## S in place of Si at the interface of NiSi(010) on Si(001), 1.69×10¹⁴ per cm²
DFT (r2SCAN) results
remark: a nearly equal site gives another shift; an idealized interface; this method failed its lab check
energy relative to the main interface site (in place of Si, in the interior of Si): 1.55 eV
energy relative to the main interface site (in place of Si, in the seventh atomic layer of Si): 1.49 eV
energy relative to the main interface site (in place of Si, in the third atomic layer of Si): 0.74 eV
energy relative to the main interface site (in place of Si, in the second atomic layer of Si): 0.00 eV
energy relative to the main interface site (in place of Si, in the first atomic layer of Si): 0.12 eV
energy relative to the main interface site (in place of Si, in the first atomic layer of NiSi): 0.04 eV

## Pnma NaMgF3(001) on R3c LiTaO3(11-20)
r²SCAN+rVV10 results
work of separation: 2.19 J/m²
shortest distance across: 1.99 Å
interface dipole: -1.24 eV